Simulation summary

Q: What does HISS give for an extra oxygen atom in an interstitial position near the boundary between Al2O3 (amorphous) and In2O3(001) (bixbyite) (0.0 Å into the amorphous Al2O3 from interface 2, bonded to 2 Al + 1 O at charge +2, bonded to 4 In at charge -2, Fermi level at the VBM of bixbyite In2O3, against O2 molecules) (remark: one site in one model; not converged with the cell's size; not checked against measurements)?
A: The E^f (q = +2) is -2.38 eV.

Task: estimate the HISS result for interstitial H near the interface of SiO2 on relaxed Si0.75Ge0.25(001) (5.8 Å into the amorphous SiO2 from interface 2, bonded to 1 O at charge +1, bonded to 1 Si at charge -1, Fermi level at the VBM of Si0.75Ge0.25, against H2 molecules) (remark: one site in one model; its depth differs with its charge; not checked against measurements).
Answer: E^f (q = +1) 1.08 eV and E^f (q = -1) 2.53 eV

Task: estimate the r2SCAN result for C on Si's site near the interface of nitrided SiO2 on the polar faces of 4H-SiC (0.9 Å into the amorphous SiO2 from interface 2, the C face, (000-1), of 4H-SiC against nitrided SiO2, at a site bonded to 1 C + 3 O, Fermi level at the VBM of 4H-SiC, against graphite and Si) (remark: one site in one model; its depth differs with its charge; not checked against measurements).
Answer: E^f (q = +1) 5.95 eV and E^f (q = -1) 9.00 eV

Q: What does r²SCAN+rVV10//rev-vdW-DF2 give for Al(CH3CH(CH2)CH3)2Cp adsorbed on Al/Cu-terminated η2-CuAl(001) (axes b < c < a) (remark: the same calculation in rev-vdW-DF2 missed its lab check; an adsorbate's ring lies on the surface, and has nearly left its metal)?
A: The formation energy E_f with respect to Al(CH3CH(CH2)CH3)2Cp(g) is -1.81 eV and the ΔE_f (vs. Al(s), CH4(g), H2(g)) is 10.45 eV.